* H-terminated Si(111) (one H per surface Si atom), etch step (*Si)Ge(OH)3 + HF(g) → *SiH + GeF(OH)3(g) (HF breaking the last Ge-Si back bond), cell area 1.15 nm²: r2SCAN+rVV10 (remark: its k-points omit Γ, so the gap may be too wide) vacuum-aligned lowest unoccupied level of the product slab, free of gaseous products -3.62 eV
* AlN, carbon at the nitrogen position, charge +1, spin 1, about C1 symmetry, nucleus: Al with 3 N at 1.84 to 1.87 Å and 1 C at 2.04 Å, 2.04 Å from the atom with the most spin: PBEsol on HSE06 geometries (remark: the isotropic part lacks core polarization) ²⁷Al Fermi contact coupling A$_{iso}$ -4.57 MHz, axial hyperfine coupling constant b of ²⁷Al with A∥ = a + 2b 5.56 MHz
* isolated neutral Be–Tc atom pair, state: lowest found, ratio: interaction energy / unscreened nuclear repulsion energy: scalar-relativistic r2SCAN (remark: not checked against measurements) screening function at r = 0.1 Å 0.470, screening function at r = 0.125 Å 0.404, screening function at r = 0.15 Å 0.351, screening function at r = 0.2 Å 0.274, screening function at r = 0.25 Å 0.222, screening function at r = 0.3 Å 0.181
* AlAs, carbon at the aluminum position, charge state -1, free-carrier scattering neglected: PBEsol (partly with r2SCAN force constants) + T-matrix and Boltzmann transport (remark: the same calculation in r2SCAN missed its lab check on dopants that give free carriers; the defect's scattering is probably a little low; from a small supercell, whose images affect the defect strongly) k$_{L}$ (300 K, defect conc. 1e17 cm⁻³) 70.5 W/m·K, phonon thermal conductivity at 300 K and a defect density of 1 × 10¹⁸ cm⁻³ 69.7 W/m·K, lattice thermal conductivity at 300 K for a defect concentration of 1 × 10¹⁹ cm⁻³ 63.5 W/m·K, phonon thermal conductivity at 300 K and a defect density of 1 × 10²⁰ cm⁻³ 38.3 W/m·K, lattice part of the thermal conductivity at 300 K with 1 × 10²¹ defects per cm³ 13.1 W/m·K
* a-TiO$_{2}$ with an OH site density of 4.1 sites/nm², reaction O-[C4H12NSi]* + Ti(NMe2)4 → O-Ti(NMe2)3* + [C4H12NSi]NMe2* (Ti(NMe2)4 = tetrakis(dimethylamido)titanium) at a full inhibitor layer of bis(dimethylamino)dimethylsilane (bound by SiMe2(NMe2)2 + H* → SiC4H12N* + C2H7N; 2.0 per nm²), surface cell area 1.46 nm²: optB88-vdW//r2SCAN+rVV10 (remark: not checked against measurements; from a constrained structure, not a true saddle; one patch of a glass that a learned potential made; the true top may be higher) ΔE‡ relative to the separated reactants 0.14 eV, transition-state energy relative to the adsorbed state 1.30 eV
* Co(C$_{6}$H$_{4}$O$_{2}$)(H$_{2}$O)$_{4}$(aq) = Co(C$_{6}$H$_{4}$O$_{2}$)(OH)(H$_{2}$O)⁻ + 2 H$_{2}$O + H⁺, ligand, in any protonation state: catecholate: LC-ωPBE-D3(BJ)/SMD//B3LYP-D4 with no outer waters and a literature proton hydration energy (remark: the same calculation in ωB97M-V/SMD missed its lab check; the method's mean absolute error on like measurements is 4.1 log units) −log K$_{a}$ at 25 °C 9.5
* gas-phase dissociation ZnCl(NEtMe) → ZnCl + NEtMe: B2GP-PLYP-D3(BJ)//ωB97X-D3(BJ) (remark: not checked against measurements) bond cleavage energy at 0 K 2.91 eV
* Ge(100)-(2×1):Cl with one Cl on each dimer atom, etch step (*Ge)2GeCl2 + Cl(g) → (*Ge)GeCl3 + *Ge• (Cl• breaking the Ge-Ge back bond; once the site has reacted with 1 Cl2), 1.28 nm² supercell: rev-vdW-DF2//r2SCAN+rVV10 (remark: r2SCAN+rVV10 missed its lab check on barriers; includes the strain of a crowded layer; its electronic state is in doubt; semilocal DFT tends to lower or remove radicals' barriers; the path was followed in a higher electronic state) E$_{b}$,rev 1.84 eV